Ni3AlAg2Cu9 [Cm] by HSE06 => density of states within about 0.4 eV of the Fermi level 0.253 states/eV per atom, spin polarisation near the Fermi level -9.64 %, largest spin moment on one atom 0.809 μB
Al5Ga2As2Sb5 [R3m], neutral aluminum-on-antimony antisite defect (site 2 of 5), 42 atoms per supercell by r²SCAN (remark: doubtful: the moment doesn't fit the electron count, so bands are partly filled on this k-mesh) => net spin moment of the cell 0.761 μB, largest spin moment on one atom 0.125 μB
W3Ge [Pm-3n], neutral germanium-site vacancy, supercell size: 32 atoms, chemical potential limit: W-rich by HSE06 (remark: doubtful: it includes the strain energy of another functional's geometry) => defect formation energy 2.80 eV
Zn5MgSeTe5 [P1], gallium-on-zinc substitution (site 1 of 5), 1-in-10 replacement by PBEsol => calculated widest gap near the Fermi level 0.732 eV, calculated gap between filled and empty levels 0.000 eV
In8MgSe7 [Cm], middle pair by r²SCAN+rVV10 => shortest distance between the two Mg atoms 3.980 Å
Be2Re, (10-10) film, about 11 Å thick by r²SCAN => density of states within about 0.2 eV of the Fermi level 0.429 states/eV per atom
Cs3Cl2Br [P-3m1] by HISS => calculated band gap 6.18 eV
Ga6P5Sb [Cm] by mBEEF => hole mass (harmonic mean over directions) 0.213 m_e